First-principles data

crystal	space group	system	method	remark	result
1T-hafnium disulfide	-	substitutional Si on the Hf site (Si$_\text{Hf}$), growth conditions chosen to minimise the dopant's formation energy, chemical potentials of 0 eV (Si) and -3.16 eV (Hf) referenced to the elements	r2SCAN+rVV10 with HSE06 band edges	not checked against measurements	E$_{form}$ at the VBM (q = +2) 1.05 eV; E$_{form}$ at the VBM (q = 0) 1.22 eV; E$_{form}$ at the VBM (q = -1) 2.78 eV; E$_{form}$ at the VBM (q = -2) 4.51 eV; midgap formation energy 1.22 eV
scandium aluminum nitride (ScAl$_7$N$_8$)	Cm, #8	Cl interstitial (Cl$_\text{i}$), atomically ordered alloy, growth limit most favourable to defect formation, chlorine chemical potential of -2.15 eV measured from the element	r2SCAN with HSE06 band edges	a lower state may be missing; not converged with the cell's size; the host itself is unstable; the chemical potentials are unsure; an unsure finite-size correction; the guest may have taken a host atom's site; not checked against measurements	E$_{form}$ at the VBM (q = +3) 2.53 eV
3C-SiC	F-43m	interstitial W, in the growth that favours it most, with chemical potentials relative to the elements of -0.15 eV for W	r2SCAN with HSE06 band edges	a lower state may be missing; not checked against measurements	E$_{form}$ at the VBM (q = +2) 7.96 eV; E$_{form}$ at the VBM (q = +1) 9.10 eV; E$_{form}$ at the VBM (q = 0) 11.04 eV; E$_{form}$ at the VBM (q = -1) 13.72 eV; midgap formation energy 10.19 eV
zinc-blende indium phosphide	F-43m, #216	substitutional Al on the In site (Al$_\text{In}$), growth conditions chosen to minimise the dopant's formation energy, chemical potentials of -0.76 eV (Al) and 0 eV (In) referenced to the elements	r2SCAN+rVV10 with HSE06 band edges	not checked against measurements	E$_{form}$ at the VBM (q = 0) 0.10 eV; midgap formation energy 0.10 eV
LiNbO3-type lithium tantalate	-	substitutional Ge on the Ta site (Ge$_\text{Ta}$), growth conditions chosen to minimise the dopant's formation energy, chemical potentials of -3.27 eV (Ge) and -8.33 eV (Ta) referenced to the elements	r2SCAN with HSE06 band edges	not checked against measurements	E$_{form}$ at the VBM (q = +3) -1.03 eV; E$_{form}$ at the VBM (q = +2) 0.11 eV; E$_{form}$ at the VBM (q = +1) 1.37 eV; E$_{form}$ at the VBM (q = 0) 2.40 eV; E$_{form}$ at the VBM (q = -1) 3.49 eV; E$_{form}$ at the VBM (q = -3) 13.62 eV
YAG (Y3Al5O12)	Ia-3d	Zn on Al's site, on the 24d site with 4 O neighbours at a mean 1.77 Å, in the growth that favours it most, with chemical potentials relative to the elements of -2.19 eV for Zn and -6.85 eV for Al	r2SCAN with HSE06 band edges	not checked against measurements	E$_{form}$ at the VBM (q = +2) 0.89 eV; E$_{form}$ at the VBM (q = -1) 3.15 eV; midgap formation energy 0.02 eV
GeSi$_3$	P-4m2, #115	substitutional Zr on the Si site (Zr$_\text{Si}$), ordered alloy, Wyckoff position 2g with 2 Si and 2 Ge neighbors at an average distance of 2.38 Å, most favorable growth conditions for this defect, Δμ_Zr = -1.99 eV, Δμ_Si = 0 eV	r2SCAN with HSE06 band edges	not checked against measurements	E$_{form}$ at the VBM (q = +1) 3.94 eV; E$_{form}$ at the VBM (q = 0) 3.88 eV; E$_{form}$ at the VBM (q = -2) 6.51 eV; midgap formation energy 3.88 eV
ZrO2	P42/nmc	P on O's site, in the growth that favours it most, with chemical potentials relative to the elements of -0.14 eV for P and -4.09 eV for O	r2SCAN with HSE06 band edges	not checked against measurements	E$_{form}$ at the VBM (q = +4) -9.18 eV; E$_{form}$ at the VBM (q = +3) -5.73 eV; E$_{form}$ at the VBM (q = +2) -2.04 eV; E$_{form}$ at the VBM (q = +1) 0.72 eV; E$_{form}$ at the VBM (q = 0) 5.03 eV; E$_{form}$ at the VBM (q = -1) 8.02 eV
indium gallium zinc oxide	R3m, #160	substitutional Y on the In site (Y$_\text{In}$), growth conditions chosen to minimise the dopant's formation energy, chemical potentials of -8.16 eV (Y) and -2.98 eV (In) referenced to the elements	r2SCAN with HSE06 band edges	not checked against measurements	E$_{form}$ at the VBM (q = 0) 0.51 eV; midgap formation energy 0.51 eV
m-hafnia	-	substitutional Y on the Hf site (Y$_\text{Hf}$), growth conditions chosen to minimise the dopant's formation energy, chemical potentials of -8.29 eV (Y) and -9.21 eV (Hf) referenced to the elements	r2SCAN with HSE06 band edges	not checked against measurements	E$_{form}$ at the VBM (q = +1) 1.53 eV; E$_{form}$ at the VBM (q = -1) 2.77 eV; midgap formation energy -0.08 eV
wurtzite cadmium selenide	-	substitutional Cr on the Cd site (Cr$_\text{Cd}$), growth conditions chosen to minimise the dopant's formation energy, chemical potentials of -0.02 eV (Cr) and 0 eV (Cd) referenced to the elements	r2SCAN+rVV10 with HSE06 band edges	not checked against measurements	E$_{form}$ at the VBM (q = +2) 0.12 eV; E$_{form}$ at the VBM (q = +1) 0.21 eV; E$_{form}$ at the VBM (q = 0) 0.96 eV; E$_{form}$ at the VBM (q = -1) 2.88 eV; midgap formation energy 0.96 eV
diamond cubic Si	Fd-3m	interstitial Pt, in the growth that favours it most, with chemical potentials relative to the elements of -1.38 eV for Pt	r2SCAN with HSE06 band edges	a lower state may be missing; not checked against measurements	E$_{form}$ at the VBM (q = 0) 2.52 eV; midgap formation energy 2.52 eV
HfZrO4	Cmmm	Bi on Hf's site, in the growth that favours it most, with chemical potentials relative to the elements of -1.56 eV for Bi and -9.21 eV for Hf	r2SCAN with HSE06 band edges	the host itself is unstable; the chemical potentials are unsure; not checked against measurements	E$_{form}$ at the VBM (q = +1) -0.71 eV; E$_{form}$ at the VBM (q = 0) 1.32 eV; E$_{form}$ at the VBM (q = -1) 3.06 eV; midgap formation energy 0.41 eV
zirconium silicate	I4$_1$/amd, #141	substitutional Y on the Zr site (Y$_\text{Zr}$), growth conditions chosen to minimise the dopant's formation energy, chemical potentials of -8.33 eV (Y) and -9.04 eV (Zr) referenced to the elements	r2SCAN with HSE06 band edges	not checked against measurements	E$_{form}$ at the VBM (q = +1) 2.35 eV; E$_{form}$ at the VBM (q = -1) 2.93 eV; midgap formation energy -0.29 eV
ferroelectric lithium niobate	-	substitutional B on the O site (B$_\text{O}$), growth conditions chosen to minimise the dopant's formation energy, chemical potentials of -1.21 eV (B) and -3.56 eV (O) referenced to the elements	r2SCAN with HSE06 band edges	not checked against measurements	E$_{form}$ at the VBM (q = +4) -11.12 eV; E$_{form}$ at the VBM (q = +3) -7.91 eV; E$_{form}$ at the VBM (q = -1) 9.10 eV; E$_{form}$ at the VBM (q = -2) 13.82 eV; E$_{form}$ at the VBM (q = -3) 18.10 eV
wurtzite BeO	P63mc	Mo on Be's site, with the pure elements as reservoirs	HSE	a hybrid suits this metal reservoir poorly; not checked against measurements	E$_{form}$ at the VBM (q = 0) 9.29 eV; E$_{form}$ at the VBM (q = -1) 16.11 eV; E$_{form}$ at the VBM (q = -2) 24.35 eV; E$_{form}$ at the VBM (q = -3) 32.82 eV